Simulation summary

Calculations on Cu4NiZr (space group No. 216) with DFT-r2SCAN (remark: without LO-TO splitting) yield a highest optical phonon frequency at Γ of 368 cm^-1. With rVV10, we obtain for Re2S3Te (space group No. 6) a volume per atom of 21 A^3/atom. Calculations on Au5Ta (space group No. 189) with N12 yield a calculated band gap E_g of 0.0 eV. Calculations on RhCu2Al2 (space group P3m1) with DFT-PBEsol yield a ΔE_f of -0.4 eV per atom. With DFT-r2SCAN, we obtain for SnSi2Ge3 (space group No. 156) (-1.5% (0001) biaxial strain, out-of-plane dimension fixed) a strain-induced change in total energy of 6.578 meV/atom and an average in-plane stress (tensile positive) of -2.878 GPa. With DFT-r2SCAN, we obtain for ZrPd2Mg (space group P63/mmc) a crystallographic density D_x of 7.630 g/cm3, a ⟨d_NN⟩ of 2.706 Å, a length of lattice vector a of 4.388 Å, a c-axis length of 8.573 Å and an average distance from the Mg site to its 6 nearest neighbors of 2.646 Å. With r2SCAN+SOC, we obtain for Ge3Si3C2 (space group No. 160) a volume per atom of 16 A^3/atom. When Ca3Bi2 (phase not stated) is measured, the formation enthalpy is -126 kcal/mol, or -1.09 eV/atom (298 K). With mBEEF, we obtain for Ca3Bi2 (calcium bismuthide) (space group No. 148) (remark: doubtful: it includes the strain energy of another functional's geometry) a ΔE_f of -0.9 eV per atom. With DFT-PBEsol, we obtain for GaYSi2 (space group No. 123) (in the YGaAl2 lattice) a ρ_0λ along c of 11.69 10⁻¹⁶ Ω m². Calculations on Hf4InB2P (space group P-6m2) with optB88-vdW yield a volume per atom of 18 A^3/atom. Experiment gives unstrained Ga2O3 (β, C2/m) a thermal conductivity of 0.2 W/(cm K). Calculations on beta-gallium(III) oxide ((010) biaxial strain, ε = +3%) with DFT-PBEsol yield a min. optical phonon freq. at Γ (imag. as negative) of 103.3 cm^-1, an average lattice thermal conductivity at 300 K of 13.09 W/(m·K) and an average lattice thermal conductivity of the isotopically pure crystal at 300 K of 13.20 W/(m·K). Calculations on Y2HfIn3 (space group P4/mmm) with PET-OMAD-S (machine-learned potential) yield a K_0 of 68 GPa.